Computed values

[mBEEF] ZrAuCu4 intermetallic (F-43m): near-Fermi-level density of states (DOS, window half-width ≈ 0.2 eV) = 0.515 states/eV per atom
[DD-r2SCANH] MgC2 (P42/mnm): theoretical bandgap energy = 4.69 eV
[HISS] PbCd2S3 (Imm2), +4.5% uniaxial strain along [001], other dimensions held: theoretical bandgap energy = 2.74 eV
[PBE0] InAl5N4As2 (R3), +0.8% biaxial strain in the (0001) plane: theoretical bandgap energy = 2.15 eV
[DFT (PBEsol)] AsO2Y2 (I4/mmm): mean atomic volume = 17.7 Å3/atom
[rMS-RPBEl] antiperovskite CSc3Sn: mean atomic volume = 18.9 Å3/atom
[r2SCAN meta-GGA] RbY2AgS4 (P-6m2): hole effective mass m_h* harmonically averaged over directions = 1.648 m_e
[HSE06 hybrid DFT] La2ZrScGe2 (Immm): lowest zone-center optical phonon frequency (negative if imaginary) = 76.63 cm-1
[DFT (PBEsol)] Al2GeN4Zn (I-42m) (remark: doubtful: two programs disagree under PBEsol): lattice thermal conductivity in the c direction at 300 K = 67.30 W/(m·K)
[rSCAN] B3N2P (I-4m2), P = 5 GPa: theoretical bandgap energy = 1.59 eV
[PET-OMAD-S+D3(BJ) (machine-learned potential)] Ca3S2Te (P-3m1) (remark: without LO-TO splitting): top zone-centre optical mode = 297 cm-1
[HSE06 hybrid DFT] Ti2PtSi2 (C2/m): near-Fermi-level density of states (DOS, window half-width ≈ 0.4 eV) = 0.498 states/eV per atom, largest normal-mode wavenumber at the simulation cell's Brillouin-zone center = 533.8 cm-1